Computed values

According to PET-OMat-S (machine-learned potential), ordered In0.125Ga0.875Sb (F-43m, no. 216) has a ΔE_mix vs. F-43m InSb and F-43m GaSb of 8.760 meV per atom, a Voigt-Reuss-Hill Poisson ratio ν_VRH of 0.228, an empirical-model Hv of 4.003 GPa, a polycrystalline longitudinal sound velocity of 3.763 km/s, a speed of sound (shear waves, polycrystal) of 2.235 km/s and an elastic Debye temperature θD of 235.0 K.